Simulation summary

| Formula | Functional | Remark | Rate constant k$_{hop}$(25 °C) per path, easiest direction [s⁻¹] | Rate constant k$_{hop}$(100 °C) per path, easiest direction [s⁻¹] | Rate constant k$_{hop}$(250 °C) per path, easiest direction [s⁻¹] | Rate constant k$_{hop}$(400 °C) per path, easiest direction [s⁻¹] |
|---|---|---|---|---|---|---|
| individual Ag atom on the (111) surface of Ni | transition-state theory on r2SCAN+rVV10 with RPBE's prefactor | this method missed its lab check on barriers; only a scale, as the barrier is under 3 kT | 1.1e+11 | 1.7e+11 | 2.9e+11 | 3.8e+11 |
| individual Rh atom on the (0001) surface of Ru | transition-state theory on PBEsol with r2SCAN+rVV10's prefactor | the same calculation in r2SCAN+rVV10 missed its lab check on barriers | 400000 | 9.9e+06 | 3.9e+08 | 2.9e+09 |
| individual Mo adatom on Co(0001) in the presence of 0.25 ML of coadsorbed S | transition-state theory on RPBE | not checked against measurements; the added element's arrangement is assumed; the prefactor is assumed, and may be tenfold off | 4.0 | 1400 | 1.2e+06 | 5.6e+07 |
| one adsorbed H atom on the bare (100) surface of TiN | transition-state theory on rev-vdW-DF2 with r2SCAN+rVV10's prefactor | the same calculation in r2SCAN+rVV10 missed its lab check on barriers | 180000 | 6.5e+06 | 4e+08 | 3.9e+09 |
| single Cu adatom on Mo(110) with 0.25 ML Cr substituted into the top layer | transition-state theory on r2SCAN+rVV10 with PBEsol's prefactor | not checked against measurements; the added element's arrangement is assumed | 8.3e+06 | 1e+08 | 1.7e+09 | 8e+09 |
| isolated Cu adatom on Cu(100) with in-surface Ni at a concentration of 1/4 ML | transition-state theory on r2SCAN+rVV10 | not checked against measurements; the added element's arrangement is assumed | 1.6 | 480 | 330000 | 1.2e+07 |
| single Cu adatom on one layer of pseudomorphic Nb on W(110) | transition-state theory on PBEsol with r2SCAN+rVV10's prefactor | not checked against measurements; the added element's arrangement is assumed | 4.1e+07 | 3.2e+08 | 3.3e+09 | 1.2e+10 |
| individual C atom on the (110) surface of Ta | transition-state theory on RPBE with r2SCAN+rVV10's prefactor | the same calculation in r2SCAN+rVV10 missed its lab check on barriers; the saddle lies beneath the surface | 1.4e-16 | 9e-11 | 0.00038 | 1.8 |
| single Au adatom on θ-TaN(0001), with a full layer of NH in the places of the next N | transition-state theory on rev-vdW-DF2 | the same calculation in r2SCAN+rVV10 missed its lab check on barriers; an idealized termination; only a scale, as the barrier is under 3 kT | 2.8e+11 | 3.2e+11 | 3.6e+11 | 3.9e+11 |
| single Ta atom adsorbed on the pristine β-Mo$_2$N(001) surface | transition-state theory on RPBE with rev-vdW-DF2's prefactor | the same calculation in r2SCAN+rVV10 missed its lab check on barriers; the adatom is metastable, as it's lower once it enters or rearranges the surface | 0.0017 | 1.8 | 5500 | 460000 |
| a single V adatom on monolayer MoS2 | transition-state theory on HSE06//r2SCAN+rVV10 with r2SCAN+rVV10's prefactor | the same calculation in r2SCAN+rVV10 missed its lab check on barriers | 3400 | 260000 | 3.7e+07 | 5.7e+08 |
| one adsorbed Ni atom on the bare (110) surface of NiAl | transition-state theory on RPBE with r2SCAN+rVV10's prefactor | the same calculation in r2SCAN+rVV10 missed its lab check on barriers | 1.8e+06 | 3.4e+07 | 9.4e+08 | 6e+09 |